DFT results

[r2SCAN+rVV10 on rescaled PBEsol geometries] ruthenium metal (Ru) (P6₃/mmc), foreign W atom on the (0001) crystal face, (011̄9) vicinal slab, no reconstruction, alternating A/B steps, avg. terrace width 10.5 Å, step type: B (close-packed, triangular microfacet), coverage: 1 W per 8.1 Å of step, configuration: step-attached adatom: local magnetic moment on W = 0.0 Bohr magnetons
[r²SCAN] Ti₂AlC (P6₃/mmc), diffusion of interstitial tungsten: magnetic moment of W at the transition state = 0 Bohr magnetons, relaxation volume ΔV_rel at the transition state = 9.8 Å³, closest W-Al contact in the saddle-point configuration = 2.45 Å, closest W-Ti contact in the saddle-point configuration = 2.58 Å